Computed values

hydroxyl-covered monoclinic ZrO2(-111) with a bridging OH density of 4.5 × 10¹⁴ cm⁻², Zr atom (in C9H17N2O3Zr; bonded to 2 N and 5 C, and to 2 O of the surface) of the adsorbed product of the step O-Zr(C5H5)(NMe2)2* + O3 → O-Zr(C5H5)(NMe2)(NMeCH2-OOOH)* (earlier: ZrCp(NMe2)3 binds at O-H and loses NMe2 as HNMe2), at a coverage of 0.75/nm² by HSE06 ΔSCF on r²SCAN+rVV10 geometries (remark: its lab check passed, but had no case like this; the product may have lower forms; less sure for a transition metal in a compound) → core-level Zr 3d5/2 binding-energy shift (relative to the substrate's own line) -0.44 eV